HSE06 + one-dimensional multiphonon theory predicts that V_O in B4 zinc oxide (total spin moment of 0 μB in the +2 charge state and 1 μB in the +1 charge state) (remark: one charge is never the lowest (negative U); from an extrapolated curve; near or past the s-wave limit, so it only shows fast capture; such values missed their lab check badly, and real capture can be far faster) has a direct multiphonon electron capture cross-section at 300 K, charge state +2 of 2.3e-12 cm², a direct multiphonon electron capture cross-section at 150 K, charge state +2 of 2.3e-12 cm², a direct multiphonon electron capture cross-section at 450 K, charge state +2 of 2e-12 cm², a direct multiphonon electron capture coefficient at 300 K for the defect in charge state +2 of 5.4e-05 cm³/s and a thermal activation energy of σn near 300 K, electron capture at q = +2 of -0.01 eV.

r²SCAN-D4//ωB97X-D3(BJ) gives the gas-phase dissociative ionization e⁻ + Cu(NH3) → Cu + NH3⁺ + 2 e⁻ (remark: not checked against measurements) a thermodynamic threshold (T = 0 K) of 10.65 eV.

r²SCAN on r²SCAN+rVV10 geometries predicts that a surface Al atom (bonded to F and 3 O, and to N of the adsorbate; 1.5 Å below the adsorbate-free surface's top heavy atom) beside intact adsorbed SiMe3(NMe2) on Al2O3 (amorphous, 7.2 surface F per nm²) (coverage 0.90 × 10¹⁴ cm⁻²) (remark: one small patch, and a learned potential made the glass; the surface is metastable, as it has a lower form; a bond of the surface opens) has a ground-state QTAIM charge of Al of 2.51 e and a final-state Bader charge of Al, including the core-hole charge of 2.90 e.

a collision-limit estimate on CCSD(T)//PBE0-D3(BJ) with Lindemann falloff predicts that the gas-phase reaction WH2Cp2 → WH2Cp + Cp (remark: not checked against measurements; a ground state's spin is unsure; the products need a change of spin) has an upper-limit log10 k (k in s⁻¹) at 300 °C with 100 Pa of N2 as bath gas of -27.8.

DD-r²SCAN gives W_Ga in monoclinic gallium oxide (Ga site, CN = 6 (O), d_avg = 2.00 Å, M = 1 μB (q = +2), 2 μB (q = +1)) a (+2/+1) defect level above the top of the valence band of 3.51 eV and a (+2/+1) defect level below the bottom of the conduction band of 2.03 eV.

HISS predicts that an O vacancy with added 2 H near the interface of amorphous Al2O3 on amorphous SiO2 (1.2 Å into the amorphous Al2O3 from interface 1) (remark: one site in one model; the defect moves or rebonds away from this site; not checked against measurements) has a passivation energy gain relative to 2 free H atoms (positive = bound), for charge +1 both with and without the added atoms of 3.70 eV.

r²SCAN ΔSCF on r²SCAN+rVV10 geometries predicts that a Cl atom (bonded to 3 Mo of the surface) of the adsorbed product of the step BCl3 → BCl2* + Cl* on Mo(110) (clean surface) (coverage 0.89 × 10¹⁴ cm⁻²) (remark: its lab check passed, but had no case like this; the product may have lower forms) has a binding energy of the Cl 2p3/2 photoemission line (zero at the Fermi level, calibrated using one measured line) of 199.41 eV.

PBE0-D3(BJ) gives the gas-phase reaction CdF2 → CdF + F a Cd-F internuclear distance to the outgoing ligand in the undissociated reactant of 1.919 Å, a total Wiberg-Mayer bond order to the leaving ligand of 0.41, a compliance-based force constant of the bond that breaks of 346 N/m, a net Bader charge on the leaving group in the reactant of -0.68 e and a De to unrelaxed fragments of 425 kJ/mol.

LC-ωPBE predicts that an N dangling bond (backed by two Si) near the interface of Si3N4 on Si(001) (0.4 Å into the Si from interface 1, total charge 0, reaction: N• + H2 → N-H + H) (remark: one path at one site in one model; the released atom ends up bonded, not free; the reactants have a lower arrangement; not checked against measurements) has a relative energy of the initial state (zero: separated neutral dangling bond and H2 gas molecule) of 0.76 eV.

r²SCAN+rVV10 gives polar orthorhombic (Pca21) Hf0.5Zr0.5O2 with Ba on 3.12% of the cation sites and compensating vacancies on 1.56% of the O sites ((111) film at +2% biaxial strain, one quasi-random Zr16Hf15BaO63 cell) (remark: not checked against measurements) a cell length a of 5.318 Å, a unit-cell dimension along the b axis of 5.086 Å and a c of 5.121 Å.

DFT (r2SCAN) predicts that an O atom (bonded to 1 In and 2 Ga; 3.09 Å from the defect) at an O vacancy holding two H (charge +2; as one H on metal and a hydroxyl; the missing O was bonded to 1 In, 2 Ga and 1 Zn; nearest metals Zn at 1.8 Å, In at 2.0 Å, Ga at 2.4 Å, Ga at 2.8 Å and Ga at 3.2 Å) in amorphous In-Ga-Zn oxide (In:Ga:Zn = 1:2:1) (remark: such values missed their lab check; a learned potential made the glass; includes a lasting rearrangement of the glass) has a ¹⁷O NMR quadrupolar coupling parameter C_Q of 5.63 MHz and an EFG tensor asymmetry of 0.18.

rev-vdW-DF2 predicts that Co(CO)4/CoSi2(111) (Si termination, CO precoverage 3.6 nm⁻²) (lateral cell area: 1.12 nm²) (remark: this method missed its lab check on clean surfaces) has an E_ads (negative if bound) of -1.73 eV and a shift in adsorption energy vs. the clean surface (positive if weaker) of 0.16 eV.

DFT (r2SCAN) gives a Zn atom (bonded to 4 O; 3.62 Å from the defect) at interstitial H (charge -1; as H on metal; nearest metals Ga at 1.6 Å, Zn at 2.1 Å, In at 2.7 Å, Zn at 3.2 Å and Ga at 3.3 Å) in amorphous In-Ga-Zn oxide (In:Ga:Zn = 1:3:6) (remark: such values missed their lab check; a learned potential made the glass; usually not the lowest form at this charge; includes a lasting rearrangement of the glass) a ⁶⁷Zn quadrupolar coupling constant C_Q of 32.9 MHz and an EFG tensor asymmetry of 0.84.

r²SCAN+rVV10 predicts that the reaction O-Hf(OMe)3* → O-HfH(OMe)2* + H2C=O (β-hydride elimination; following O-H* + Hf(OMe)4 → O-Hf(OMe)3* + MeOH; the grafted Hf is bonded to one O and one OH of the surface) on α-cristobalite SiO2(101) terminated by 4.9 non-geminal single silanol groups per nm² (lateral cell area of 1.63 nm²) has a ZPE correction to the reaction energy, with separated products as the final state of -0.24 eV.

harmonic transition-state theory on rev-vdW-DF2 predicts that RuCl4* + H* -> RuCl3* + HCl* on Ru (0001) (remark: this method missed its lab check on barriers; probably too high; only an estimate, as no saddle converged) has a log10 of the forward rate coefficient in s⁻¹ per surface site at 200 °C, for unit coverages of the reactants of -4.9, a log10 of the forward rate coefficient in s⁻¹ per surface site at 300 °C, for unit coverages of the reactants of -1.1 and a log10 of the forward rate coefficient in s⁻¹ per surface site at 400 °C, for unit coverages of the reactants of 1.5.

ωB97M-V//ωB97X-D3(BJ) gives the reaction HfCl2Br2(g) + e⁻ → HfCl2Br⁺(g) + Br⁻(g) + e⁻ (remark: not checked against measurements) a thermodynamic threshold (T = 0 K) of 8.93 eV.